DFT results

Calculations on a Si dangling bond (three C back bonds) near the interface of SiO₂ with the polar faces of 4H-SiC (0.8 Å into the 4H-SiC from interface 1, the Si face, (0001), of 4H-SiC against SiO2, total charge 0, reaction: among the atoms of Si-H + H2S, a step that breaks Si-H and S-H and forms Si-H, Si-S and O-H) with HISS (remark: one path at one site in one model; a more direct path may be much lower; not checked against measurements) yield an energy of the activated complex (ref. charge-neutral passivated site alone and free H₂S) of 2.50 eV.